Simulation summary

According to ωB97X-D3(BJ), the pre-reaction complex of the gas-phase ligand exchange ZrH3Cl + BH3 → ZrH4 + BH2Cl (multiplicity = 1) has a Zr–Cl distance (bond broken in the reaction) of 2.33 Å, a Mayer bond order of the reaction's scissile Zr–Cl bond of 1.10, a B–H distance (bond broken in the reaction) of 1.26 Å, a Mayer bond order of the reaction's scissile B–H bond of 0.71, a d(Zr–H) for the bond formed by the reaction of 2.09 Å and a Zr-H MBO (bond formed on reaction) of 0.26.
According to LAK with a full core hole on r2SCAN geometries, an O atom (of a hydroxyl; neighbours Zn at 1.94 Å (which has 4 O), Zn at 2.08 Å (4 O), Zn at 2.12 Å (4 O); H at 0.967 Å; 0.97 Å from the defect) at interstitial H (charge +1; as a hydroxyl; nearest metals Zn at 2.4 Å, Zn at 2.6 Å, Zn at 2.6 Å, Zn at 2.6 Å and Zn at 2.7 Å) in amorphous ternary oxide containing gallium and zinc in a mole ratio of 1 to 5 (1 eV line broadening, absolute energy scale set by the measured peak of ZnO) (remark: such values missed their lab check; a learned potential made the glass) has an oxygen K-edge XAS onset (0.25 Mb cross-section threshold) of 533.52 eV, a normalized first moment of the O K-edge XAS spectrum over 528–548 eV of 539.43 eV, an O K-edge NEXAFS peak position (1st of 3) of 535.2 eV, an O K-edge NEXAFS peak energy (2nd peak out of 3) of 537.9 eV and an O K-edge absorption peak energy (3rd of 3 peaks) of 545.0 eV.
According to CCSD(T)//ωB97X-D3(BJ), the gas-phase ion-pair formation e⁻ + BH2(NMe2) → BH2⁻ + NMe2⁺ (rearranged) + e⁻ (remark: not checked against measurements; a ground state's spin is unsure) has a thermochemical threshold at 0 K of 11.15 eV.
At the r2SCAN+rVV10 level, a top Zr atom (originally bonded to 6 O) carrying 2 OiPr (the surface has 2 H on its O atoms) on unmodified (-111) face of monoclinic-phase ZrO2 (periodic surface cell, 1.33 nm² in area) shows a Bader charge of the Zr atom of 2.67 e, a total ligand charge by Bader partitioning of -1.40 e, an outward shift of the Zr atom of -0.03 Å, a smallest bond length linking the zirconium atom to the surface of 2.01 Å and a N_b(Zr–surface), remaining of 5.
At the LAK on r2SCAN geometries level, an O atom (bonded to 4 In; 3.18 Å from the defect) at an O vacancy holding one H (charge +1; as H on metal; the missing O was bonded to 3 In; nearest metals In at 2.1 Å, In at 2.2 Å, In at 2.5 Å, Zn at 3.1 Å and Zn at 3.1 Å) in amorphous ternary oxide containing indium and zinc in a mole ratio of 2 to 1 (remark: such values missed their lab check; a learned potential made the glass) shows a C_Q(¹⁷O) of 3.15 MHz.
At the transition-state theory on ωB97M-V//r2SCAN+rVV10 with a CCSD(T) cluster correction level, the reaction SnH4(g) + H* → SnH3* + H2(g) (exchange with a surface group; the molecule's Sn atom gives one of its own H atoms to the leaving group, and takes the surface's) at a surface Si atom at a step's edge on Si(001)-(2×1)-H surface with SB steps (unrebonded) (slab model with a 4.73 nm² lateral cell) (remark: not checked against measurements) shows a log10 of the number of barrier crossings per second per free site from the gas at 1 Torr, 400 °C of -9.3, a log10 of the number of barrier crossings per second per free site from the gas at 1 Torr, 600 °C of -6.1, a log10 of the number of barrier crossings per second per free site from the gas at 1 Torr, 800 °C of -4.0, a log10 of the number of barrier crossings per second per free site from the gas at 1 Torr, 1000 °C of -2.5, a log10(k/s⁻¹) from the adsorbed state at 400 °C of -2.0 and a log10(k/s⁻¹) from the adsorbed state at 600 °C of 1.6.
At the RPBE on rescaled rev-vdW-DF2 geometries level, substitutional Sc at a lattice site 4.5 Å below the stepped Rh(211) surface (remark: the same calculation in rev-vdW-DF2 missed its lab check on pure metals) shows an E_f(Sc_Rh) with respect to solid Sc and Rh of -1.78 eV.
According to HSE06 ΔSCF on r2SCAN+rVV10 geometries, a C atom (in C12H14Hf; bonded to 3 C and Hf; C-C 1.41 to 1.49 Å, C-Hf 2.62 Å) of the adsorbed product of the step O-H* + O-Hf(MeCp)2(OMe)* → (O)2Hf(MeCp)2* + MeOH (earlier: Hf(MeCp)2Me(OMe) binds at O-H and loses Me as CH4) on surface-hydroxylated m-HfO2(-111) (2.3 OH_t and 2.3 OH_br per nm²) (surface coverage 0.76 nm⁻²) (remark: not checked against measurements; the product may have lower forms) has a core-level C 1s binding-energy shift (relative to C bonded to 3 C and Hf in gaseous Hf(MeCp)2Me(OMe)) of -0.15 eV.
At the r2SCAN level, an In atom (bonded to 6 O at 2.10 to 2.34 Å) in amorphous ternary oxide containing indium and zinc in a mole ratio of 1 to 2 (defect-free quenched configuration #5) (remark: such values missed their lab check, which had only other elements; a learned potential made the glass) shows a ¹¹⁵In quadrupolar coupling constant C_Q of 188 MHz and an electric-field-gradient (EFG) asymmetry η of 0.32.
At the r2SCAN+rVV10 level, Hf0.5Zr0.5O2 with the monoclinic P21/c structure and dual cation substitution by Mg (3.12%) and Ta (6.25%) (0 GPa, Zr15Hf14Ta2MgO64 quasirandom supercell, single configuration) shows a CN_eff(Ta) of 6.7, a mean bond length at Ta sites of 2.046 Å, a CN_eff(Hf) of 6.7, a mean bond length at Hf sites of 2.126 Å, a CN_eff(Zr) of 6.6 and a mean bond length at Zr sites of 2.135 Å.
At the optB88-vdW//rev-vdW-DF2 level, NH2 on Cp-precovered Ir(111) (1.2 Cp/nm²) (slab area 1.61 × 10⁻¹⁴ cm² per cell) (remark: the same calculation in rev-vdW-DF2 missed its lab check on clean surfaces; the clean surface's cell may differ in width) shows a change in adsorption energy relative to the clean surface (positive = weaker binding) of 0.17 eV.
At the r2SCAN on HSE06 geometries level, a F interstitial defect next to Al on the Si site in 4H-SiC (P63mc) (4H polytype, charge -1, spin 1/2, on the hexagonal site of Si, about C1 symmetry, nucleus: Si with 1 F at 1.83 Å and 4 C at 1.90 to 1.93 Å, 1.9 Å from the atom with the most spin) (remark: this charge is never the stable one) shows a net unpaired spin inside the atomic Voronoi polyhedron of -0.009 electrons.
According to r2SCAN, S trapped at a vacancy of Ti in TiSi (Pnma) (S next to 1 Si and 4 Ti, host Si displaced off the lattice sites, including the vacancy's formation, S taken from S2 gas, removed Ti referred to the pure element) (remark: not checked against measurements) has a heat of solution without zero-point correction of 2.81 eV and a ZPE-corrected solution energy of 2.84 eV.
According to optB88-vdW on rev-vdW-DF2 geometries, an ordered monolayer of the phosphonic acid C10H6F17O3P (R-PO(OH)2 → RPO3H* + ½ H2, R = 1H,1H,2H,2H-perfluorodecyl) on bare Pd(111) surface (areal density 3.81 nm⁻², 1-molecule supercell) (remark: not checked against measurements; r2SCAN+rVV10's magnetism here may be an artefact; noisy by about 0.05 eV) has a work function of the unfunctionalized surface of 5.58 eV.
At the r2SCAN+rVV10 level, a gain peak (mostly the O-H stretch of OH bonded to Ga and Mo) in the infrared difference spectrum (after less before, reacting groups only, field normal to the surface, 20 cm-1 line width) of the step O-H* + MoO2Cl2 → O-MoO2Cl* + HCl on amorphous InGaZnO4 with 6.9 OH per nm² (1.2 nm² cell) (remark: not checked against measurements; one small patch, and a learned potential made the glass; the product may have lower forms) shows an IR intensity increase ΔI per cell, as one line of the same peak height of 5.1 km/mol.
According to HSE06, interstitial Mn in rutile SnO2 (P42/mnm) (in the lowest form on its migration path) (remark: not checked against measurements) has a relaxation volume of the defect with charge +2, electron chemical potential at the VBM of 11.9 Å3 and a ΔV_rel (q = +2, E_F = E_C) of 29.6 Å3.
At the LDA level, wurtzite AlN with O on 6.25% of the anion sites and compensating vacancies on 2.08% of the cation sites ((0001) film at +1% biaxial strain, Al47N45O3 cell, uniform polarization reversal through the layered hexagonal structure) (remark: not checked against measurements) shows a ferroelectric switching barrier of 298.0 meV per formula unit and a total energy change on polarization reversal with the dopant configuration frozen of 0.0 meV per formula unit.
At the binary-encounter-Bethe (BEB) theory on G0W0 levels//ωB97X-D3(BJ) level, gaseous GeBr2I2 (name: dibromodiiodogermane) (remark: not checked against measurements) shows an electron energy at the ionization cross section maximum of 56 eV.
At the r2SCAN + T-matrix and Boltzmann transport level, Ta on the Al site in AlAs (q = +2, no scattering by free electrons or holes) (remark: this method missed its lab check on dopants that give free carriers; the defect's scattering is probably a little low) shows a lattice contribution to the thermal conductivity at 300 K with 1 × 10¹⁷ defects per cm³ of 99.7 W/m-K, a lattice component of the thermal conductivity at 300 K with 1 × 10¹⁸ defects per cm³ of 93.1 W/m-K, a 300 K lattice thermal conductivity at a defect density of 1E19 cm-3 of 64.5 W/m-K, a lattice thermal conductivity at 300 K for a defect concentration of 1 × 10²⁰ cm⁻³ of 25.8 W/m-K and a phononic thermal conductivity at 300 K with 1 × 10²¹ defects per cubic centimetre of 8.31 W/m-K.
According to HISS, interstitial-type Ga defect near the boundary of non-crystalline HfO2 on non-crystalline InGaZn4O7 (within amorphous HfO2, 0.1 Å off interface 2, attached to 5 O in charge state q = +3, to 5 O in charge state q = +1) (remark: one site in one model; shallow levels aren't counted) has an equilibrium charge state over the entire bandgap of amorphous InGaZn4O7 of 3 e.
According to ωB97M-V//ωB97X-D3(BJ), the gas-phase ligand-exchange reaction NbHCl4 + SiH4 → NbH2Cl3 + SiH3Cl (remark: not checked against measurements) has a 298 K reaction enthalpy of 35.9 kJ/mol, a molar Gibbs energy change on reaction at 100 °C and a pressure of 1 bar of 24.8 kJ/mol, a molar Gibbs energy change on reaction at 200 °C and a pressure of 1 bar of 21.9 kJ/mol, a molar Gibbs energy change on reaction at 300 °C and a pressure of 1 bar of 19.0 kJ/mol and a molar Gibbs energy change on reaction at 400 °C and a pressure of 1 bar of 16.1 kJ/mol.
At the LC-ωPBE-D3(BJ)/SMD//B3LYP-D4 with no outer waters level, the aqueous conversion of [RuO3(C2H5NO2)(H2O)] (trigonal bipyramidal, triplet, ligand bound by 1 amine N, protonated at carboxyl O) to [RuO2(C2H4NO2)(OH)(H2O)] (octahedral, singlet, ligand bound by 1 amine N and 1 carboxyl O) (balanced by liquid water; ligand, in any protonation state: glycinate) (remark: not checked against measurements) shows a ΔG° at 25 °C of 28.0 kJ/mol.
According to r2SCAN, an O atom (bonded to 4 In at 2.16 to 2.22 Å) in In2O3 with an amorphous structure (defect-free quenched configuration #6) (remark: such values missed their lab check; a learned potential made the glass) has a C_Q(¹⁷O) of 1.82 MHz and an electric-field-gradient (EFG) asymmetry η of 0.83.
According to ωB97X-D3(BJ), the pre-reaction complex of the gas-phase ligand exchange WH3F3 + BH3 → WH4F2 + BH2F (multiplicity = 1) has a d(B–F) for the bond formed by the reaction of 2.88 Å and a B-F MBO (bond formed on reaction) of 0.00.
According to HSE06, O on P's site next to interstitial H in zinc-blende GaP (F-43m) (charge +1, spin 1/2, about Cs symmetry, nucleus: Ga with 4 P at 2.36 Å, 3.74 Å from the atom with the most spin) (remark: this charge is never the stable one; the isotropic part lacks core polarization) has a principal value of A(⁶⁹Ga) closest to zero of 73.2 MHz, a ⁶⁹Ga principal hyperfine coupling constant (second largest in magnitude) of 74.7 MHz and a largest-magnitude principal value of the ⁶⁹Ga hyperfine tensor of 88.7 MHz.
According to RPBE + harmonic transition-state theory on rescaled r2SCAN geometries and vibrations, P migration by the interstitial mechanism in HfN (Fm-3m) (at rest P takes a site of N and pushes that atom out, under 1 bar of P2, as if the solution stayed dilute and no compound formed) (remark: not checked against measurements; the small cell strains the interstitial, raising its energy; the small cell strains the saddle, raising its energy) has a log₁₀[Φ/(atoms m⁻¹ s⁻¹)] at 100 °C of -92.0, a log₁₀[Φ/(atoms m⁻¹ s⁻¹)] at 400 °C of -43.0 and a log₁₀[Φ/(atoms m⁻¹ s⁻¹)] at 800 °C of -20.2.
At the HSE06 level, a silicon monovacancy near the interface of HfO2 with the (001) face of silicon (3.0 Å into the Si from interface 2, the lower (001) face of Si against HfO2, at a site bonded to 4 Si) (remark: one site in one model; a nearby site is lower; a lower state of another sort isn't counted; not converged with the cell's size; this method missed its lab check; includes rebonding) shows a charge transition level above the Si VBM for +2 → +1, at the fixed geometry of the initial charge state of 0.22 eV, an ionic relaxation energy in charge state +1 after a vertical transition from charge state +2 of 0.22 eV, a charge transition level above the Si VBM for +1 → +2, at the fixed geometry of the initial charge state of -0.31 eV, an ionic relaxation energy in charge state +2 after a vertical transition from charge state +1 of 0.31 eV and a configuration-coordinate difference ΔQ between the +2 and +1 charge states of 8.6 amu^½ Å.
According to ωB97M-V/SMD//B3LYP-D4 with no outer waters, the neutral complex [NbO(C2H3O2)(OH)2(H2O)2] in water (distorted octahedral, singlet, ligand bound by 1 carboxyl O; ligand, in any protonation state: acetate) has an orbital energy of the HOMO of -10.704 eV, an E(LUMO) (may correspond to a diffuse state) of 0.656 eV, a continuum solvation energy of -165.8 kJ/mol and a magnitude of the dipole moment of 13.29 D.
At the HSE06 on r2SCAN geometries level, a Zn atom (bonded to 4 O; 3.90 Å from the defect) at an O vacancy holding one H (charge -1; as H on metal; the missing O was bonded to 1 Ga and 2 Zn; nearest metals Zn at 1.6 Å, Ga at 1.7 Å, Zn at 2.1 Å, Zn at 3.2 Å and Ga at 3.3 Å) in amorphous In-Ga-Zn oxide (In:Ga:Zn = 1:1:2) (remark: such values missed their lab check; a learned potential made the glass; it may ionize in a larger cell; metals trap two of the electrons, and in HSE06 such forms are almost never as stable as charge +1) shows a QCC C_Q for Zn-67 of -32.0 MHz.
According to r2SCAN-D4//ωB97X-D3(BJ), the pre-reactive complex in the gas-phase reaction of HfCl4 with CH3C(O)OH forming Hf(CH3C(O)O)Cl3 and HCl (multiplicity = 1) (remark: not checked against measurements) has a ΔH(298 K) relative to separated reactants of -89.5 kJ/mol.
According to r2SCAN-D4//ωB97X-D3(BJ), the product adduct in the gas-phase ligand-exchange reaction of WBr5 with Al(C2H5)3 to give W(C2H5)Br4 and Al(C2H5)2Br (doublet state) (remark: not checked against measurements; strong spin-orbit coupling is left out) has a ΔH(298 K) relative to separated reactants of -151.3 kJ/mol.
At the r2SCAN+rVV10 level, Ga/V co-doped tetragonal HfO2 (P42/nmc) with 9.38% Ga and 9.38% V on the cation sites (0 GPa, Hf26Ga3V3O64 quasirandom supercell, single configuration) (remark: this method missed its lab check; the tetragonal cell is distorted, and is tetragonal only on average) shows a mean strain-clamped static permittivity, electronic plus ionic of 28.2, a lowest principal low-frequency permittivity at constant strain, electronic plus ionic of 17.7, a middle principal static relative permittivity at fixed strain of 28.8 and a maximum principal value of the clamped static dielectric tensor (constant strain) of 38.1.